First-principles data

[DFT (r2SCAN)] isolated Mg atom dissolved in a-SiO2 (OH:Si = 1:6), total charge +2, sample mean over the set of cells (remark: the glass is a bond-switching model): Bader charge of Mg (at the start of migration) = 1.79 e, net spin moment (at the start of migration) = 0 μB, distance from Mg to its nearest atom (at the start of migration) = 2.04 Å, strain energy of the glass (at the start of migration) = 2.08 eV
[r²SCAN+rVV10//rev-vdW-DF2] Si adatom on Mo(110) precovered with 16.9 Si atoms per nm², surface cell area 1.12 nm² (remark: the same calculation in rev-vdW-DF2 missed its lab check on clean surfaces): formation energy (against SiH4(g) and H2(g)) = 0.37 eV, change in adsorption energy from the clean surface (positive if weaker) = 1.56 eV
[RPBE//rev-vdW-DF2] reaction Sc(CH3NC(CH3)NCH2)(Me-amd)* → Sc(Me-amd)* + CH3NC(CH3)NCH2* on Sc/Si-terminated ScSi(010) (axes c < a < b), Me-amd: N,N'-dimethylacetamidinate (remark: the program warned about an electronic state): activation barrier from the adsorbed reactant = 2.08 eV
[r²SCAN + T-matrix and Boltzmann transport] Si, Te_Si center, defect charge +2, carrier-phonon scattering not included (remark: this method missed its lab check on dopants that give free carriers; rough, as it's largely extrapolated to long waves): lattice thermal conductivity at 300 K (1e21 defects/cm³) = 22.7 W/(m K)